Computed values

tetragonal BaFe2As2 (space group I4/mmm), +0.8% uniaxial strain along [001] | PET-OMat-S (machine-learned potential) | energy relative to the unstrained cell 0.212 meV/atom | uniaxial stress, positive in tension 0.403 GPa
trigonal GaNaSSe (space group P3m1, No. 156) | PBE+D3(BJ) | computed band gap 0.00 eV
monoclinic Ag3Cu2PdSn2 (space group Pm, No. 6) | GGA-PBE | volume 17.3 Å³/atom
rhombohedral IrRuSi4 (space group R-3m, No. 166), +1% biaxial strain parallel to (0001), zero out-of-plane strain | PW91 | density of states within about 0.2 eV of the Fermi level 0.552 states/eV per atom